Within DFT-r2SCAN, the metal atom (of those within 4 Å) whose 1s level changes most at an O vacancy (charge +2) in a-InGaZnO (In:Ga:Zn = 5:1:3) (remark: such values missed their lab check, which had only other elements; a learned potential made the glass; some sites aren't minima in HSE06; some sites include a lasting rearrangement of the glass) is found to have a size of the quadrupole coupling C_Q of ¹¹⁵In (mean over 10 sites where that is In) of 278 MHz, a size of the quadrupole coupling C_Q of ¹¹⁵In (lowest of 10 sites where that is In) of 124 MHz, a size of the quadrupole coupling C_Q of ¹¹⁵In (highest of 10 sites where that is In) of 371 MHz and a scatter (1σ) of the size of the quadrupole coupling C_Q of ¹¹⁵In (over 10 sites where that is In) of 75 MHz.

A metal with a share of the trapped electrons at an O vacancy holding one H (charge -1; with two electrons trapped on metals) in amorphous In-Ga oxide (In:Ga = 3:1) was studied in HSE06 on r²SCAN geometries (remark: such values missed their lab check, which had only other elements; a learned potential made the glass; most sites may ionize in a larger cell; some sites include a lasting rearrangement of the glass; most sites are probably less stable than at charge +1), where its size of the quadrupole coupling C_Q of ¹¹⁵In (mean over 11 sites where that is In) equals 317 MHz, its size of the quadrupole coupling C_Q of ¹¹⁵In (lowest of 11 sites where that is In) equals 158 MHz, its size of the quadrupole coupling C_Q of ¹¹⁵In (highest of 11 sites where that is In) equals 524 MHz and its scatter (1σ) of the size of the quadrupole coupling C_Q of ¹¹⁵In (over 11 sites where that is In) equals 113 MHz.

Within LAK on r²SCAN geometries, a metal with a share of the trapped electrons at an O vacancy holding one H (charge -1; with two electrons trapped on metals) in a-InGaZnO (In:Ga:Zn = 2:3:1) (remark: such values missed their lab check, which had only other elements; a learned potential made the glass; most sites may ionize in a larger cell; some sites include a lasting rearrangement of the glass; most sites are probably less stable than at charge +1) is found to have a size of the quadrupole coupling C_Q of ¹¹⁵In (mean over 5 sites where that is In) of 215 MHz, a size of the quadrupole coupling C_Q of ¹¹⁵In (lowest of 5 sites where that is In) of 91 MHz, a size of the quadrupole coupling C_Q of ¹¹⁵In (highest of 5 sites where that is In) of 346 MHz and a scatter (1σ) of the size of the quadrupole coupling C_Q of ¹¹⁵In (over 5 sites where that is In) of 93 MHz.

Within HSE06 on r²SCAN geometries, a metal with a share of the trapped electrons at an O vacancy holding one H (charge -1; with two electrons trapped on metals) in a-InGaZnO (In:Ga:Zn = 2:1:1) (remark: such values missed their lab check, which had only other elements; a learned potential made the glass; most sites may ionize in a larger cell; some sites aren't minima in HSE06; some sites include a lasting rearrangement of the glass; most sites are probably less stable than at charge +1) is found to have a size of the quadrupole coupling C_Q of ¹¹⁵In (mean over 17 sites where that is In) of 310 MHz, a size of the quadrupole coupling C_Q of ¹¹⁵In (lowest of 17 sites where that is In) of 215 MHz, a size of the quadrupole coupling C_Q of ¹¹⁵In (highest of 17 sites where that is In) of 393 MHz, a scatter (1σ) of the size of the quadrupole coupling C_Q of ¹¹⁵In (over 17 sites where that is In) of 64 MHz, a size of the quadrupole coupling C_Q of ¹¹⁵In (mean over the 4 sites where it's bonded to 3 O) of 295 MHz and a size of the quadrupole coupling C_Q of ¹¹⁵In (mean over the 10 sites where it's bonded to 4 O) of 313 MHz.

Within LAK on r²SCAN geometries, the nearest metal to an H on metal at interstitial H (charge -1) in low-density non-crystalline InGaZnO4 (mass density 4.75 g/cm³) (remark: such values missed their lab check, which had only other elements; a learned potential made the glass; some sites aren't minima in HSE06; some sites include a lasting rearrangement of the glass; most sites probably have a lower form) is found to have a size of the quadrupole coupling C_Q of ¹¹⁵In (mean over 10 sites where that is In) of 314 MHz, a size of the quadrupole coupling C_Q of ¹¹⁵In (lowest of 10 sites where that is In) of 74 MHz, a size of the quadrupole coupling C_Q of ¹¹⁵In (highest of 10 sites where that is In) of 462 MHz, a scatter (1σ) of the size of the quadrupole coupling C_Q of ¹¹⁵In (over 10 sites where that is In) of 140 MHz, a size of the quadrupole coupling C_Q of ¹¹⁵In (mean over the 6 sites where it's bonded to 4 O and 1 H) of 352 MHz and a size of the quadrupole coupling C_Q of ¹¹⁵In (mean over the 3 sites where it's bonded to 5 O and 1 H) of 202 MHz.

A metal with a share of the trapped electrons at an O vacancy (charge 0) in amorphous ternary oxide containing indium and gallium in a mole ratio of 2 to 1 was studied in DFT-r2SCAN (remark: such values missed their lab check, which had only other elements; a learned potential made the glass; some sites may ionize in a larger cell; some sites include a lasting rearrangement of the glass), where its size of the quadrupole coupling C_Q of ¹¹⁵In (mean over 10 sites where that is In) equals 226 MHz, its size of the quadrupole coupling C_Q of ¹¹⁵In (lowest of 10 sites where that is In) equals 64 MHz, its size of the quadrupole coupling C_Q of ¹¹⁵In (highest of 10 sites where that is In) equals 400 MHz, its scatter (1σ) of the size of the quadrupole coupling C_Q of ¹¹⁵In (over 10 sites where that is In) equals 96 MHz, its size of the quadrupole coupling C_Q of ¹¹⁵In (mean over the 5 sites where it's bonded to 4 O) equals 247 MHz and its size of the quadrupole coupling C_Q of ¹¹⁵In (mean over the 4 sites where it's bonded to 5 O) equals 183 MHz.

Within LAK on r²SCAN geometries, a metal with a share of the trapped electrons at an O vacancy holding one H (charge -1; with two electrons trapped on metals) in amorphous In-Zn oxide (In:Zn = 2:1) (remark: such values missed their lab check, which had only other elements; a learned potential made the glass; most sites may ionize in a larger cell; some sites aren't minima in HSE06; most sites include a lasting rearrangement of the glass; most sites are probably less stable than at charge +1) is found to have a size of the quadrupole coupling C_Q of ¹¹⁵In (mean over 4 sites where that is In) of 268 MHz, a size of the quadrupole coupling C_Q of ¹¹⁵In (lowest of 4 sites where that is In) of 189 MHz, a size of the quadrupole coupling C_Q of ¹¹⁵In (highest of 4 sites where that is In) of 360 MHz and a scatter (1σ) of the size of the quadrupole coupling C_Q of ¹¹⁵In (over 4 sites where that is In) of 89 MHz.

The nearest metal to an H on metal at interstitial H (charge -1) in amorphous In-Ga-Zn oxide (In:Ga:Zn = 4:1:1) was studied in DFT-r2SCAN (remark: such values missed their lab check, which had only other elements; a learned potential made the glass; some sites aren't minima in HSE06; some sites include a lasting rearrangement of the glass; most sites probably have a lower form), where its size of the quadrupole coupling C_Q of ¹¹⁵In (mean over 11 sites where that is In) equals 259 MHz, its size of the quadrupole coupling C_Q of ¹¹⁵In (lowest of 11 sites where that is In) equals 167 MHz, its size of the quadrupole coupling C_Q of ¹¹⁵In (highest of 11 sites where that is In) equals 377 MHz, its scatter (1σ) of the size of the quadrupole coupling C_Q of ¹¹⁵In (over 11 sites where that is In) equals 64 MHz, its size of the quadrupole coupling C_Q of ¹¹⁵In (mean over the 5 sites where it's bonded to 4 O and 1 H) equals 237 MHz and its size of the quadrupole coupling C_Q of ¹¹⁵In (mean over the 6 sites where it's bonded to 5 O and 1 H) equals 277 MHz.